Simulation summary

According to r2SCAN, a (1 1 0) slab of ordered Cs0.25Rb0.75 (space group Fm-3m) (4.0-Å-thick slab) (remark: doubtful: it includes the strain energy of another functional's geometry) has a surface energy per unit area of 0.09 J/m².

According to PBEsol, a neutral Sb monovacancy (next to 3 Al and 1 Ga) in AlGa2PSb2 (space group P3m1) (24-atom supercell, referenced to the pure elements) has an E_f of 2.58 eV.

According to PBEsol, a (0 1 0) slab of Mn3As2 (space group C2/m) (3.5-Å-thick slab) has a net magnetic moment μ of 1.65 μB per atom.

At the PBEsol level, a nanosheet of SnVS4 shows a unit-cell parameter a of 3.407 Å, a unit-cell parameter b of 6.219 Å, a ⟨d_NN⟩ of 2.400 Å, a height difference Δz between the highest and lowest atoms of 2.869 Å and an average distance between V and its 6 nearest neighbours of 2.378 Å.

At the SevenNet-l3i5 (machine-learned potential) level, Ca2ZrTiO6 (space group C2/m) (remark: doubtful: the cell and its end members may not have kept one structure) shows a mixing energy relative to CaTiO3 and CaZrO3 in the Imma structure of 11.65 meV atom⁻¹.

According to PBE, the (10-10) surface of FeSb (space group P63/mmc) (6.8 Å film) has a work function Φ of 4.44 eV.

According to PBE, a (11-20) slab of AlTi (space group P-6m2) (7.1-Å-thick slab) has a DOS within ~0.2 eV of E_F of 0.887 states/eV per atom.

According to PBE, CdCaF4 (space group Pmmn) has a theoretical minimum direct energy gap of 4.165 eV.

According to PBEsol, a (0 0 1) slab of RhRu3 (space group Cmcm) (8.6-Å-thick slab) has a work function Φ of 5.20 eV.

At the rev-vdW-DF2 level, a thin film exposing the (100) face of InSb (t ≈ 12 Å, outermost Sb atoms replaced with As) shows a DOS within ~0.2 eV of E_F of 0.428 states/eV per atom.

According to PBE, the (100) surface of YSc4N5 (space group C2/m) (14.1 Å film) has a ⟨d_NN⟩ of 2.156 Å, a slab thickness between the outermost nuclei of 12.61 Å and a minimum distance between any two atoms of 2.017 Å.

According to MS2, a (11-20) slab of CuPt-type In0.5Ga0.5P (8.1-Å-thick slab) (remark: doubtful: it includes the strain energy of another functional's geometry) has a surface energy per unit area of 0.69 J/m².